Calculated properties

r2SCAN molecular dynamics gives the recoil ejection of Zn from the surface of bare zinc-blende ZnS(110) (Zn atom 0.56 Å below the topmost atom, with 3 Zn-S bonds to the surface, 7.413 eV recoil along the outward surface normal, 1.22 nm² cell, 0 K, single trajectory) a gain in potential energy (at 125.52 fs) of 6.38 eV and a gain in potential energy (at 180.72 fs) of 6.39 eV. HSE06-D3(BJ)//r2SCAN+rVV10 predicts that the reaction O-BCl(OH)* + H2O → O-B(OH)2* + HCl (co-reactant's ligand exchange; following O-H* + BCl3 → O-BCl2* + HCl and then O-BCl2* + H2O → O-BCl(OH)* + HCl; the grafted B is bonded to one O of the surface) on α-cristobalite SiO2(101) with a single-silanol density of 4.9 nm⁻² (slab area 1.63 nm² per cell) has a calculated gap of the thin slab with its surface states (before the step) of 7.50 eV, a highest occupied level of the slab (before the step, relative to vacuum) of -8.99 eV, a lowest unoccupied level of the slab (before the step, relative to vacuum) of -1.48 eV, a calculated gap of the thin slab with its surface states (at the transition state) of 6.07 eV, a calculated gap of the thin slab with its surface states (after the step, with any gaseous product gone) of 7.75 eV and a highest occupied level of the slab (after the step, with any gaseous product gone, relative to vacuum) of -9.02 eV.